* monoclinic Hg2 O1 Rb4 (110) [C2/m], 4.1 Å thick layer: LDA workfunction 2.50 eV